[MACE-MPA-0 (machine-learned potential)] TiHfCr4 [F-43m, no. 216]: speed of sound (longitudinal, polycrystalline) = 5.281 km s⁻¹, aggregate shear-wave velocity VS = 2.328 km s⁻¹, ΘD (elastic) = 322.2 K
[DFT (PBEsol)] LaAuInGa2 [Imm2, no. 44]: speed of sound (longitudinal, polycrystalline) = 3.796 km s⁻¹, aggregate shear-wave velocity VS = 1.964 km s⁻¹, ΘD (elastic) = 235.1 K
[HSE12s] HfTiIr6 [Fm-3m, no. 225]: speed of sound (longitudinal, polycrystalline) = 5.541 km s⁻¹, aggregate shear-wave velocity VS = 3.246 km s⁻¹, ΘD (elastic) = 438.8 K
[DFT (PBEsol)] Mo4Sn3PbO16 [R3, no. 146]: speed of sound (longitudinal, polycrystalline) = 2.798 km s⁻¹, aggregate shear-wave velocity VS = 1.694 km s⁻¹, ΘD (elastic) = 220.5 K